Computed values

H_i near the a-ZrO2/a-Al2O3 interface, 3.3 Å from interface 1 in a-ZrO2, bonded to 1 O for q = +1 and to 2 Zr for q = -1 / HISS (remark: one site in one model; shallow levels aren't counted) / thermodynamically stable charge state with EF at the valence band maximum of amorphous ZrO2: 1 e / stable defect charge for the Fermi level at the bottom of the conduction band of amorphous ZrO2: -1 e
H_i near the a-ZrO2/a-SiO2 interface, 1.3 Å from interface 1 in a-SiO2, bonded to 1 O for q = +1 and to 1 Si for q = -1 / TASK (remark: one site in one model; shallow levels aren't counted; its depth differs with its charge) / thermodynamically stable charge state with EF at the valence band maximum of amorphous ZrO2: 1 e / stable defect charge for the Fermi level at the bottom of the conduction band of amorphous ZrO2: -1 e